First-principles data

fourth transition state in the aqueous cleavage of the Si-N bond of SiF3-N(SiH3)2 (a cluster model of silicon nitride) by HF2⁻, 3 further explicit waters, etchant at 1 mol/L, associative path; at this point: Si-N breaks by ωB97M-V/SMD//B3LYP-D4 -> IAO-derived charge of the silicon center 2.09 e, partial charge on the leaving nitrogen from intrinsic atomic orbital analysis -1.17 e
gaseous Zn(EtCp), name: (ethylcyclopentadienyl)zinc by binary-encounter-Bethe (BEB) theory on Hartree-Fock orbitals with an ωB97M-V threshold (remark: not checked against measurements) -> electron-impact TICS at 8 eV 0.0676 Å², electron-impact TICS at 10 eV 1.06 Å², electron-impact TICS at 12 eV 2.17 Å², electron-impact TICS at 15 eV 3.87 Å², electron-impact TICS at 20 eV 7.61 Å², electron-impact TICS at 30 eV 13.2 Å²
isolated slab with 5 metal-atom layers built from bulk P21/c Hf0.5Zr0.5O2 in the (111) orientation, Hf and Zr on alternate atomic planes, top and bottom surfaces each with 1 × (2 Cl in place of one O) per 49 Å² cell by one-shot HSE06 on r2SCAN+rVV10 orbitals and geometries (remark: not checked against measurements; the k-mesh can miss a band edge) -> electron affinity measured from the bulk EC to the mean of the two surface vacuum levels 3.60 eV
overlayer of CH3O on Si-terminated C49-TiSi2(021) (a < c < b setting), slab area 1.36 × 10⁻¹⁴ cm² per cell by optB88-vdW//rev-vdW-DF2 (remark: not checked against measurements) -> mean energy of formation per adspecies at a surface density of 0.7 nm⁻², relative to CH4(g), H2O(g) and H2(g) -0.47 eV, mean energy of formation per adspecies at a surface density of 3.7 nm⁻², relative to CH4(g), H2O(g) and H2(g) -0.31 eV, mean energy of formation per adspecies at a surface density of 5.2 nm⁻², relative to CH4(g), H2O(g) and H2(g) -0.22 eV, mean energy of formation per adspecies at a surface density of 7.4 nm⁻², relative to CH4(g), H2O(g) and H2(g) -0.12 eV